Formula	Space group	Case	Method	Remark	Result
F-covered monoclinic HfO$_{2}$(-111), 18.3 F atoms/nm²	-	reaction Hf* + 4 F* + Ga(NMe2)3(g) → Hf vacancy + HfF3(NMe2)(g) + GaF(NMe2)2(g) at a top Hf atom (originally bonded to already come out onto the surface, 6.3 Å from its site, and has 6 F), in a rebuilt form of the surface, 1.31 nm² cell	rev-vdW-DF2//r2SCAN+rVV10	r2SCAN+rVV10 missed its lab check on which materials etch; the surface has many rebuilt forms, and lower ones may exist; the surface is metastable, as it has a lower form	overall ΔE per removed atom 2.61 eV
Cu	Fm-3m	bound vacancy–fluorine pair, F next to 12 Cu	DFT (r2SCAN)	not checked against measurements	ZPE-uncorrected E$_{bind}$(F_i–vacancy) with attraction taken as positive 2.08 eV
the reaction Ru(EtCp)2* + H* → Ru(EtCp)* + EtCpH* on Ru/Si-terminated CsCl-type RuSi(110)	-	EtCpH: 1-ethylcyclopentadiene	rev-vdW-DF2	this method missed its lab check; the path may rise further; only an estimate, as no saddle converged	activation barrier from reactants adsorbed at infinite separation 0.48 eV
InGaZnO$_{4}$ (amorphous, quench rate = 3 K/ps)	-	O atom (neighbours Zn at 2.06 Å (which has 4 O), In at 2.11 Å (6 O), In at 2.23 Å (6 O), In at 2.29 Å (6 O)), defect-free, quenched sample 8	HSE06 ΔSCF on r2SCAN geometries	not checked against measurements; a learned potential made the glass	core-electron binding energy shift ΔCEBE of O 1s from the O mean in the defect-free film -0.43 eV
elementary step Co(CO)(NO)* → Co(NO)* + CO* on CoAl(110) with mixed Al/Co termination	-	-	harmonic transition-state theory on rev-vdW-DF2	this method missed its lab check on barriers	lg(k$_{fwd}$/s⁻¹) at 200 °C 10.4; lg(k$_{fwd}$/s⁻¹) at 300 °C 11.1; lg(k$_{fwd}$/s⁻¹) at 400 °C 11.6; log10 of the backward rate constant in site⁻¹ s⁻¹ at 300 °C and unit coverages 9.7
gas-phase dissociative electron attachment e⁻ + PhPO3H2 → C6H6O2P⁻ (SMILES O=[P](O)c1ccccc1) + OH	-	parent molecule: phenylphosphonic acid	ωB97M-V//ωB97X-D3(BJ)	not checked against measurements	thermochemical onset at 0 K 2.91 eV
the reaction CH3NC(CH3)O* + O* → CH3NC(CH2)O* + OH* on Ru(10-11)	-	-	RPBE//rev-vdW-DF2	not checked against measurements	reaction energy with each species adsorbed separately 0.47 eV
Si(111) terminated with one Cl per outermost Si atom	-	etch step (*Si)2SiCl2 + F2(g) → (*Si)SiCl2F + *SiF (F2 breaking the Si-Si back bond; once the site has reacted with 1 Cl2), 1.15 nm² cell	transition-state theory on RPBE//r2SCAN+rVV10	r2SCAN+rVV10 missed its lab check on barriers; a lower path may exist; a structure isn't fully relaxed; an adsorbed atom starts beneath the surface; includes the strain of a crowded layer	base-10 logarithm of the forward rate per unoccupied site in s⁻¹, from the gas at 1 Torr, 25 °C -10.6; base-10 logarithm of the forward rate per unoccupied site in s⁻¹, from the gas at 1 Torr, 250 °C -4.5; base-10 logarithm of the forward rate per unoccupied site in s⁻¹, from the gas at 1 Torr, 600 °C -1.1
HfSiO$_{4}$	I4$_{1}$/amd	phosphorus–hydrogen defect pair ($\mathrm{P_{Si}}$–$\mathrm{H_{i}}$), in its lowest form at each charge	DFT (r2SCAN)	the pair may not be bound; not checked against measurements	(+2/0) defect level above the top of the valence band 3.35 eV; pressure coefficient of the energy separation from the VBM up to the (+2/0) level -3 meV/GPa; pressure coefficient of the (+2/0) transition level relative to the conduction band, as depth below the CBM 28 meV/GPa
zinc-blende Si$_{0.5}$Ge$_{0.5}$	-	boron–vacancy defect pair ($\mathrm{B_{Ge}}$–$\mathrm{V_{Si}}$), an ordered alloy, charge 0, spin 1/2, about Cs symmetry	r2SCAN on HSE06 geometries	-	integrated spin density summed over all B sites 0.00 electrons; integrated spin density summed over all Ge sites 0.71 electrons; integrated spin density summed over all Si sites 0.29 electrons
gaseous FeI2(CO)3	-	name: tricarbonyldiiodoiron	PBE0-D3(BJ)//ωB97X-D3(BJ)	not checked against measurements; the double hybrid and the other functionals disagree; probably a little low, as the bonds to iodine come out too short	vertical detachment energy (VDE) of the anion 3.63 eV
gas-phase dissociative ionization e⁻ + 1-C6H12 → CH3CH2CHCH2CHCH2⁺ + H + 2 e⁻	-	parent molecule: 1-hexene	ωB97M-V//ωB97X-D3(BJ)	-	thermochemical onset at 0 K 10.82 eV
the reaction H2O* → OH* + H* on Mo(110) precovered with 6.2 Br per nm²	-	1.12 nm² cell	RPBE//rev-vdW-DF2	any barrier to entering the layer is left out	transition-state energy relative to the gas-phase reactant 0.54 eV
reaction AlH3(N(CH3)3)* → AlH2(N(CH3)3)* + H* on Al/Ni-terminated NiAl(110) precovered with 22.4 Ni per nm²	-	0.94 nm² cell	RPBE//rev-vdW-DF2	the top lies below the separated reactants or products	transition-state energy relative to the gas-phase reactant -1.99 eV; TS energy shift, covered minus clean surface, gas-referenced -1.04 eV
C	Fd-3m	oxygen-vacancy complex ($\mathrm{O_{C}}$–$\mathrm{V_{C}}$), charge -2, spin 1, about Cs symmetry, nucleus: C with 4 C at 1.53 to 1.55 Å, 2.43 Å from the atom with the most spin	DD-PBE0 on HSE06 geometries	-	A$_{iso}$(¹³C) 14.5 MHz; ¹³C anisotropic hyperfine parameter b (A∥ = a + 2b) 1.90 MHz; site spin magnetisation (Voronoi-cell integration) 0.029 electrons
barium-doped Hf$_{0.5}$Zr$_{0.5}$O$_{2}$ in the polar Pca2_1 phase, Ba on 3.12% of cation sites with compensating V_O on 1.56% of O sites	-	(111) film at 0% biaxial strain, one quasi-random Zr16Hf15BaO63 cell	r2SCAN+rVV10	not checked against measurements	a-axis lattice constant 5.271 Å; lattice constant b 5.044 Å; unit-cell dimension along the c axis 5.086 Å